{"formula": "ZrNi2Si2", "sg": "I4/mmm", "xc": "r²SCAN", "plasma energy [eV]": 5.4, "root mean square Fermi speed [×10⁶ m/s]": 0.54, "states of both spins at Fermi level [per eV per atom]": 0.51, "electron phonon coupling lambda": 0.30, "transport electron phonon coupling": 0.33, "phonon energy below which half of the transport coupling lies [meV]": 19}
{"formula": "TaFeP", "sg": "Pnma", "xc": "r²SCAN", "plasma energy [eV]": 1.9, "root mean square Fermi speed [×10⁶ m/s]": 0.27, "states of both spins at Fermi level [per eV per atom]": 0.23, "electron phonon coupling lambda": 0.15, "transport electron phonon coupling": 0.16, "phonon energy below which half of the transport coupling lies [meV]": 27}
{"formula": "LaPd2Ga3", "sg": "P6/mmm", "xc": "r²SCAN", "plasma energy (a) [eV]": 6.0, "plasma energy (c) [eV]": 5.0}
{"formula": "Ti3Mn2Ag", "sg": "P4/mmm", "xc": "r²SCAN", "plasma energy [eV]": 3.5, "root mean square Fermi speed [×10⁶ m/s]": 0.37, "states of both spins at Fermi level [per eV per atom]": 0.50, "electron phonon coupling lambda": 0.32, "transport electron phonon coupling": 0.32, "phonon energy below which half of the transport coupling lies [meV]": 22}
{"formula": "ZnMn2Se4", "sg": "Fd-3m", "xc": "GGA-PBEsol", "plasma energy (carriers by spin, majority) [eV]": 2.5, "states at Fermi level (carriers by spin, majority) [per eV per atom]": 0.33, "electron phonon coupling lambda (carriers by spin, majority)": 0.86, "transport electron phonon coupling (carriers by spin, majority)": 0.87, "plasma energy (carriers by spin, minority) [eV]": 1.4, "states at Fermi level (carriers by spin, minority) [per eV per atom]": 0.21}
{"formula": "Mg2Pt", "sg": "I4/mcm", "xc": "r²SCAN", "plasma energy (a) [eV]": 4.8, "plasma energy (c) [eV]": 3.6}
{"formula": "SrPd2In5", "sg": "Immm", "xc": "r²SCAN", "plasma energy (a) [eV]": 5.3, "plasma energy (b) [eV]": 4.2, "plasma energy (c) [eV]": 4.8}
{"formula": "Y2Pd4P3", "sg": "I-4m2", "xc": "r²SCAN", "plasma energy (a) [eV]": 3.5, "plasma energy (c) [eV]": 0.88}
{"formula": "La3Ga4Cl", "sg": "I4/mcm", "xc": "r²SCAN", "plasma energy [eV]": 2.6, "root mean square Fermi speed [×10⁶ m/s]": 0.44, "states of both spins at Fermi level [per eV per atom]": 0.32, "electron phonon coupling lambda": 0.32, "transport electron phonon coupling": 0.33, "phonon energy below which half of the transport coupling lies [meV]": 13}
{"formula": "Y2PdCuGa4", "sg": "Amm2", "xc": "r²SCAN", "plasma energy [eV]": 3.3, "root mean square Fermi speed [×10⁶ m/s]": 0.52, "coupling weighted logarithmic mean phonon energy [meV]": 15, "coupling weighted root mean square phonon energy [meV]": 17, "lambda times mean square phonon energy [meV²]": 83, "phonon energy below which half of lambda lies [meV]": 15}
{"formula": "Sr2IrPt3Al4", "sg": "P-4m2", "xc": "r²SCAN", "plasma energy [eV]": 4.0, "root mean square Fermi speed [×10⁶ m/s]": 0.54, "states of both spins at Fermi level [per eV per atom]": 0.41, "electron phonon coupling lambda": 0.33, "transport electron phonon coupling": 0.35, "phonon energy below which half of the transport coupling lies [meV]": 12}
{"formula": "Rh3Tl2S2", "sg": "R-3m", "xc": "PBEsol+SOC", "plasma energy [eV]": 2.9, "root mean square Fermi speed [×10⁶ m/s]": 0.28, "states of both spins at Fermi level [per eV per atom]": 0.72, "electron phonon coupling lambda": 0.76, "transport electron phonon coupling": 0.79, "phonon energy below which half of the transport coupling lies [meV]": 11}
{"formula": "L10 FePt", "sg": "P4/mmm", "xc": "GGA-PBEsol", "plasma energy (carriers by spin, majority) [eV]": 5.4, "states at Fermi level (carriers by spin, majority) [per eV per atom]": 0.20, "electron phonon coupling lambda (carriers by spin, majority)": 0.13, "transport electron phonon coupling (carriers by spin, majority)": 0.12, "plasma energy (carriers by spin, minority) [eV]": 3.9, "states at Fermi level (carriers by spin, minority) [per eV per atom]": 0.42}
{"formula": "ScNiAl2", "sg": "Cmcm", "xc": "r²SCAN", "plasma energy [eV]": 4.1, "root mean square Fermi speed [×10⁶ m/s]": 0.50, "states of both spins at Fermi level [per eV per atom]": 0.40, "electron phonon coupling lambda": 0.25, "transport electron phonon coupling": 0.26, "phonon energy below which half of the transport coupling lies [meV]": 23}
{"formula": "MnAu", "sg": "P4/mmm", "xc": "GGA-PBEsol", "plasma energy (carriers by spin, each) [eV]": 3.3, "states at Fermi level (carriers by spin, each) [per eV per atom]": 0.25, "electron phonon coupling lambda (carriers by spin, each)": 0.39, "transport electron phonon coupling (carriers by spin, each)": 0.40}
{"formula": "ThCr2Si2-type BaRu2As2", "sg": "I4/mmm", "xc": "r²SCAN", "plasma energy [eV]": 3.0, "root mean square Fermi speed [×10⁶ m/s]": 0.47, "states of both spins at Fermi level [per eV per atom]": 0.34, "electron phonon coupling lambda": 0.22, "transport electron phonon coupling": 0.23, "phonon energy below which half of the transport coupling lies [meV]": 11}
{"formula": "Hf2Ge", "sg": "I4/mcm", "xc": "r²SCAN", "plasma energy (a) [eV]": 2.9, "plasma energy (c) [eV]": 5.2}
{"formula": "Ti2CN", "sg": "P4/mmm", "xc": "r²SCAN", "plasma energy [eV]": 5.9, "root mean square Fermi speed [×10⁶ m/s]": 0.65, "coupling weighted logarithmic mean phonon energy [meV]": 40, "coupling weighted root mean square phonon energy [meV]": 50, "lambda times mean square phonon energy [meV²]": 1200, "phonon energy below which half of lambda lies [meV]": 38}
{"formula": "fluorite-type PtGa2", "sg": "Fm-3m", "xc": "r²SCAN", "plasma energy [eV]": 8.5, "root mean square Fermi speed [×10⁶ m/s]": 1.16, "states of both spins at Fermi level [per eV per atom]": 0.36, "electron phonon coupling lambda": 0.69, "transport electron phonon coupling": 0.66, "phonon energy below which half of the transport coupling lies [meV]": 7.5}
{"formula": "TiGe2", "sg": "Cmcm", "xc": "r²SCAN", "plasma energy (a) [eV]": 3.4, "plasma energy (b) [eV]": 1.9, "plasma energy (c) [eV]": 3.5}
{"formula": "Sr3Mg6In5", "sg": "Immm", "xc": "r²SCAN", "plasma energy [eV]": 3.4, "root mean square Fermi speed [×10⁶ m/s]": 0.47, "states of both spins at Fermi level [per eV per atom]": 0.55, "electron phonon coupling lambda": 0.57, "transport electron phonon coupling": 0.56, "phonon energy below which half of the transport coupling lies [meV]": 9.6}
{"formula": "C36 NbZn2", "sg": "P63/mmc", "xc": "r²SCAN", "plasma energy [eV]": 2.5, "root mean square Fermi speed [×10⁶ m/s]": 0.36, "states of both spins at Fermi level [per eV per atom]": 0.26, "electron phonon coupling lambda": 0.20, "transport electron phonon coupling": 0.20, "phonon energy below which half of the transport coupling lies [meV]": 21}
{"formula": "Ni5Ga3", "sg": "Cmmm", "xc": "r²SCAN", "plasma energy (a) [eV]": 4.5, "plasma energy (b) [eV]": 3.7, "plasma energy (c) [eV]": 4.0}
{"formula": "YGa2", "sg": "P6/mmm", "xc": "r²SCAN", "plasma energy (a) [eV]": 5.0, "plasma energy (c) [eV]": 4.2}
{"formula": "RhSn", "sg": "P213", "xc": "r²SCAN", "plasma energy [eV]": 1.9, "root mean square Fermi speed [×10⁶ m/s]": 0.32, "states of both spins at Fermi level [per eV per atom]": 0.23, "electron phonon coupling lambda": 0.15, "transport electron phonon coupling": 0.15, "phonon energy below which half of the transport coupling lies [meV]": 14}
{"formula": "Ta2Te", "sg": "P4/nmm", "xc": "r²SCAN", "plasma energy (a) [eV]": 2.6, "plasma energy (c) [eV]": 1.3}
{"formula": "Sr4Pd5P5", "sg": "Cmcm", "xc": "GGA-PBEsol", "plasma energy [eV]": 3.2, "root mean square Fermi speed [×10⁶ m/s]": 0.48, "states of both spins at Fermi level [per eV per atom]": 0.33, "electron phonon coupling lambda": 0.36, "transport electron phonon coupling": 0.35, "phonon energy below which half of the transport coupling lies [meV]": 16}
{"formula": "yttrium platinum borocarbide (YPt2B2C)", "sg": "I4/mmm", "xc": "PBEsol+SOC", "plasma energy [eV]": 4.8, "root mean square Fermi speed [×10⁶ m/s]": 0.49, "states of both spins at Fermi level [per eV per atom]": 0.46, "electron phonon coupling lambda": 1.28, "transport electron phonon coupling": 1.21, "phonon energy below which half of the transport coupling lies [meV]": 13}
{"formula": "FeB-type YNi", "sg": "Pnma", "xc": "r²SCAN", "plasma energy (a) [eV]": 3.8, "plasma energy (b) [eV]": 4.0, "plasma energy (c) [eV]": 2.7}
{"formula": "YCuSi", "sg": "P63/mmc", "xc": "r²SCAN", "plasma energy [eV]": 2.8, "root mean square Fermi speed [×10⁶ m/s]": 0.35, "states of both spins at Fermi level [per eV per atom]": 0.46, "electron phonon coupling lambda": 0.32, "transport electron phonon coupling": 0.35, "phonon energy below which half of the transport coupling lies [meV]": 19}
{"formula": "Cu7Ag", "sg": "Fm-3m", "xc": "r²SCAN", "plasma energy [eV]": 8.7, "root mean square Fermi speed [×10⁶ m/s]": 1.12, "states of both spins at Fermi level [per eV per atom]": 0.28, "electron phonon coupling lambda": 0.14, "transport electron phonon coupling": 0.15, "phonon energy below which half of the transport coupling lies [meV]": 16}
{"formula": "SrIr2Ge2", "sg": "I4/mmm", "xc": "r²SCAN", "plasma energy (a) [eV]": 3.4, "plasma energy (c) [eV]": 5.0}